DFT-PBEsol gives Co$_{2}$CuAgO$_{4}$ (P$\bar{6}$m2) a min. optical phonon freq. at Γ (imag. as negative) of 51.75 cm-1.

BLYP predicts that AuPtCaSr (F$\bar{4}$3m) has a V/N of 26.0 Å³/atom.

r2SCAN+D3(BJ) predicts that 2H-SnS$_{2}$ (P$\bar{3}$m1) (-4.5% (0001) biaxial strain) has a lattice constant a of 3.494 Å, a length of lattice vector c of 6.122 Å, a density of 4.691 g/cm^3, an average distance from each atom to its closest neighbor of 2.525 Å, a minimum first-shell distance around Sn of 2.525 Å and a longest Sn–neighbour distance in the first coordination sphere of 2.525 Å. In experiments on unstrained SnS2 (2H, P-3m1), a = 3.638 Å. In experiments on unstrained SnS2 (hexagonal, P-3m1), the density is 4.5 g/cm³.

DFT-r2SCAN gives Al$_{2}$Ti$_{5}$ (C2/m) (under 6 GPa pressure) (remark: without LO-TO splitting) a maximum zone-center phonon frequency (no LO-TO splitting) of 351 cm-1.